Computed values

When GaN (wurtzite), Lu content 33.3% of cation sites ((0001) layer under equibiaxial strain of -2%, one Ga32Lu16N48 special quasi-random cell, domain-wall-free polarity inversion through the h-BN-like layered structure) is calculated with GGA-PBEsol (remark: the same calculation in r2SCAN+rVV10 missed its lab check; real films switch at far lower fields), the Ec (intrinsic, max. path slope, forward) is 34.5 MV/cm and the Ec,int from the path's maximum slope, backward direction is 36.1 MV/cm.

When polar orthorhombic Hf0.5Zr0.5O2 (space group 29) with cation-site Ga at 12.5% and compensating O vacancies on 3.12% of the O sublattice ((111) layer under equibiaxial strain of 0%, one Hf14Zr14Ga4O62 special quasi-random cell, domain-wall-free switching through Pbcm with oxygen displaced across the cation layers) is calculated with LDA (remark: the same calculation in r2SCAN+rVV10 missed its lab check; includes an atom's hop to another site; real films switch at far lower fields), the Ec (intrinsic, max. path slope, forward) is 15.7 MV/cm and the Ec,int from the path's maximum slope, backward direction is 13.1 MV/cm.

When polar orthorhombic Hf0.5Zr0.5O2 (space group 29) with cation-site Mg at 6.25% and compensating O vacancies on 3.12% of the O sublattice ((111) layer under equibiaxial strain of 0%, one Hf15Zr15Mg2O62 special quasi-random cell, domain-wall-free switching through Pbcm with oxygen displaced across the cation layers) is calculated with r2SCAN+rVV10 (remark: this method missed its lab check; real films switch at far lower fields), the Ec (intrinsic, max. path slope, forward) is 19.5 MV/cm and the Ec,int from the path's maximum slope, backward direction is 15.5 MV/cm.

When polar orthorhombic HfO2 (space group 29) with cation-site Sc at 6.25% and compensating O vacancies on 1.56% of the O sublattice ((111)-oriented film at +1% epitaxial strain, biaxial, one Hf30Sc2O63 special quasirandom structure, uniform switching in which polar layers become spacers and vice versa) is calculated with r²SCAN (remark: the same calculation in r2SCAN+rVV10 missed its lab check; another path to the same state is lower; real films switch at far lower fields), the Ec (intrinsic, max. path slope, forward) is 14.5 MV/cm and the Ec,int from the path's maximum slope, backward direction is 14.1 MV/cm.

When polar orthorhombic Hf0.5Zr0.5O2 (space group 29) with cation-site Ca at 6.25% and compensating O vacancies on 3.12% of the O sublattice ((001) layer under equibiaxial strain of +2%, one Hf15Zr15Ca2O62 special quasi-random cell, domain-wall-free switching through Pbcm with oxygen displaced across the cation layers) is calculated with LDA (remark: the same calculation in r2SCAN+rVV10 missed its lab check; real films switch at far lower fields), the Ec (intrinsic, max. path slope, forward) is 17.3 MV/cm and the Ec,int from the path's maximum slope, backward direction is 17.3 MV/cm.

We ran LDA on (Ca, Nb)-codoped w-GaN with Ca on 33.3% and Nb on 16.7% of cation sites (σ = 0, Ga24Ca16Nb8N48 SQS (one configuration), homogeneous P reversal, wurtzite → h-BN-like → inverted wurtzite) (remark: the same calculation in r2SCAN+rVV10 missed its lab check; real films switch at far lower fields) and found that its Ec (intrinsic, max. path slope, forward) is 11.4 MV/cm and its Ec,int from the path's maximum slope, backward direction is 13.1 MV/cm.

When polar orthorhombic (Pca21) ZrO2 with Mg on 3.12% of the cation sites and Ta on 6.25% of the cation sites (stress-free, one quasi-random Zr29Ta2MgO64 cell, uniform polarization reversal through the tetragonal structure) is calculated with GGA-PBEsol (remark: the same calculation in r2SCAN+rVV10 missed its lab check; real films switch at far lower fields), the Ec (intrinsic, max. path slope, forward) is 9.8 MV/cm and the Ec,int from the path's maximum slope, backward direction is 10.9 MV/cm.

When Zr-substituted wurtzite AlN (cation-site fraction 6.25%) with compensating cation vacancies (cation-site fraction 2.08%) ((0001) layer under equibiaxial strain of -1%, one Al44Zr3N48 special quasi-random cell, domain-wall-free polarity inversion through the h-BN-like layered structure) is calculated with r²SCAN (remark: the same calculation in r2SCAN+rVV10 missed its lab check; real films switch at far lower fields), the Ec (intrinsic, max. path slope, forward) is 34.4 MV/cm and the Ec,int from the path's maximum slope, backward direction is 34.7 MV/cm.

When polar orthorhombic HfO2 (space group 29) with cation-site Y at 12.5% and compensating O vacancies on 3.12% of the O sublattice ((001)-oriented film at -2% epitaxial strain, biaxial, one Hf28Y4O62 special quasirandom structure, uniform switching in which polar layers become spacers and vice versa) is calculated with r2SCAN+rVV10 (remark: this method missed its lab check; includes an atom's hop to another site; real films switch at far lower fields), the Ec (intrinsic, max. path slope, forward) is 11.8 MV/cm and the Ec,int from the path's maximum slope, backward direction is 4.1 MV/cm.

When (Mg, Sn)-codoped w-GaN with Mg on 4.17% and Sn on 4.17% of cation sites (σ = 0, Ga44Mg2Sn2N48 SQS (one configuration), homogeneous P reversal, wurtzite → h-BN-like → inverted wurtzite) is calculated with r²SCAN (remark: the same calculation in r2SCAN+rVV10 missed its lab check; real films switch at far lower fields), the Ec (intrinsic, max. path slope, forward) is 37.5 MV/cm and the Ec,int from the path's maximum slope, backward direction is 37.0 MV/cm.

We ran r2SCAN+rVV10 on (Zn, Ti)-codoped w-Al0.67Sc0.33N with Zn on 2.08% and Ti on 2.08% of cation sites (σ = 0, Al30Sc16TiZnN48 SQS (one configuration), homogeneous P reversal, wurtzite → h-BN-like → inverted wurtzite) (remark: this method missed its lab check; real films switch at far lower fields) and found that its Ec (intrinsic, max. path slope, forward) is 11.1 MV/cm and its Ec,int from the path's maximum slope, backward direction is 10.2 MV/cm.

We ran r2SCAN+rVV10 on polar orthorhombic Hf0.5Zr0.5O2 (space group 29) with cation-site Er at 6.25% and compensating O vacancies on 1.56% of the O sublattice ((111) layer under equibiaxial strain of 0%, one Hf15Zr15Er2O63 special quasi-random cell, domain-wall-free switching through Pbcm with oxygen displaced across the cation layers) (remark: this method missed its lab check; real films switch at far lower fields) and found that its Ec (intrinsic, max. path slope, forward) is 18.0 MV/cm and its Ec,int from the path's maximum slope, backward direction is 16.4 MV/cm.

When non-centrosymmetric orthorhombic Pca21 ZrO2 co-substituted with N on 3.12% of the anion positions and Cl on 3.12% of the anion positions (unstressed, Zr32O60N2Cl2 simulation cell, uniform polarization switching through a tetragonal intermediate structure) is calculated with r2SCAN+rVV10 (remark: this method missed its lab check; real films switch at far lower fields), the Ec (intrinsic, max. path slope, forward) is 11.2 MV/cm and the Ec,int from the path's maximum slope, backward direction is 9.9 MV/cm.

We ran GGA-PBEsol on Ce-substituted wurtzite ZnO (cation-site fraction 4.17%) with compensating cation vacancies (cation-site fraction 4.17%) (σ = 0, Zn44Ce2O48 SQS (one configuration), homogeneous P reversal, wurtzite → h-BN-like → inverted wurtzite) (remark: the same calculation in r2SCAN+rVV10 missed its lab check; includes an atom's hop to another site; real films switch at far lower fields) and found that its Ec (intrinsic, max. path slope, forward) is 18.0 MV/cm and its Ec,int from the path's maximum slope, backward direction is 18.0 MV/cm.

We ran r2SCAN+rVV10 on polar orthorhombic (Pca21) Hf0.5Zr0.5O2 with Ta on 12.5% of the cation sites and N on 6.25% of the anion sites (stress-free, one quasi-random Hf14Zr14Ta4O60N4 cell, uniform polarization reversal through the tetragonal structure) (remark: this method missed its lab check; the tetragonal structure is distorted; real films switch at far lower fields) and found that its Ec (intrinsic, max. path slope, forward) is 14.6 MV/cm and its Ec,int from the path's maximum slope, backward direction is 14.4 MV/cm.

When polar orthorhombic (Pca21) HfO2 with Al on 6.25% of the cation sites and H on 3.12% of the anion sites (stress-free, one quasi-random Hf30Al2O62H2 cell, uniform polarization reversal through the tetragonal structure) is calculated with GGA-PBEsol (remark: the same calculation in r2SCAN+rVV10 missed its lab check; the tetragonal structure is distorted; real films switch at far lower fields), the Ec (intrinsic, max. path slope, forward) is 16.3 MV/cm and the Ec,int from the path's maximum slope, backward direction is 11.5 MV/cm.

We ran LDA on polar Pca2₁ HfO2 with cation-site fractions of 3.12% Ba and 6.25% Ta (stress-free, one Hf29Ta2BaO64 SQS, homogeneous ferroelectric reversal along the tetragonal-mediated path) (remark: the same calculation in r2SCAN+rVV10 missed its lab check; real films switch at far lower fields) and found that its Ec (intrinsic, max. path slope, forward) is 15.7 MV/cm and its Ec,int from the path's maximum slope, backward direction is 16.1 MV/cm.

We ran LDA on (Ga, La)-codoped w-AlN with Ga on 8.33% and La on 8.33% of cation sites (σ = 0, Al40Ga4La4N48 SQS (one configuration), homogeneous P reversal, wurtzite → h-BN-like → inverted wurtzite) (remark: the same calculation in r2SCAN+rVV10 missed its lab check; real films switch at far lower fields) and found that its Ec (intrinsic, max. path slope, forward) is 30.8 MV/cm and its Ec,int from the path's maximum slope, backward direction is 30.0 MV/cm.

We ran r2SCAN+rVV10 on ZnO (wurtzite), Be content 8.33% of cation sites ((0001) layer under equibiaxial strain of +2%, one Zn44Be4O48 special quasi-random cell, domain-wall-free polarity inversion through the h-BN-like layered structure) (remark: this method missed its lab check; real films switch at far lower fields) and found that its Ec (intrinsic, max. path slope, forward) is 21.8 MV/cm and its Ec,int from the path's maximum slope, backward direction is 21.6 MV/cm.

We ran GGA-PBEsol on (Zn, Zr)-codoped w-AlN with Zn on 8.33% and Zr on 8.33% of cation sites ((0001) layer under equibiaxial strain of 0%, one Al40Zn4Zr4N48 special quasi-random cell, domain-wall-free polarity inversion through the h-BN-like layered structure) (remark: the same calculation in r2SCAN+rVV10 missed its lab check; real films switch at far lower fields) and found that its Ec (intrinsic, max. path slope, forward) is 27.9 MV/cm and its Ec,int from the path's maximum slope, backward direction is 28.1 MV/cm.

We ran r2SCAN+rVV10 on BeO (wurtzite), Zn content 50% of cation sites (σ = 0, Be24Zn24O48 SQS (one configuration), homogeneous P reversal, wurtzite → h-BN-like → inverted wurtzite) (remark: this method missed its lab check; real films switch at far lower fields) and found that its Ec (intrinsic, max. path slope, forward) is 32.5 MV/cm and its Ec,int from the path's maximum slope, backward direction is 33.0 MV/cm.

We ran r²SCAN on polar Pca2₁ HfO2 with cation-site fractions of 3.12% Ba and 6.25% Nb (no applied stress, one quasirandom Hf29Nb2BaO64 supercell, single-domain homogeneous reversal, Pbcm-mediated, O crossing from one side of the cation planes to the other) (remark: the same calculation in r2SCAN+rVV10 missed its lab check; real films switch at far lower fields) and found that its Ec (intrinsic, max. path slope, forward) is 17.5 MV/cm and its Ec,int from the path's maximum slope, backward direction is 19.1 MV/cm.

We ran LDA on polar orthorhombic Hf0.5Zr0.5O2 (S.G. 29, Pca21), 3.12% O site vacancies, uncompensated ((001)-oriented film at -2% epitaxial strain, biaxial, one Hf16Zr16O62 special quasirandom structure, uniform switching in which polar layers become spacers and vice versa) (remark: the same calculation in r2SCAN+rVV10 missed its lab check; real films switch at far lower fields) and found that its Ec (intrinsic, max. path slope, forward) is 14.2 MV/cm and its Ec,int from the path's maximum slope, backward direction is 11.1 MV/cm.

We ran r²SCAN on polar Pca2₁ ZrO2 with cation-site fractions of 6.25% Sr and 6.25% Mo (σ = 0, one Zr28Sr2Mo2O64 SQS supercell, coherent polarization reversal with polar/spacer layer exchange) (remark: the same calculation in r2SCAN+rVV10 missed its lab check; real films switch at far lower fields) and found that its Ec (intrinsic, max. path slope, forward) is 7.3 MV/cm and its Ec,int from the path's maximum slope, backward direction is 5.2 MV/cm.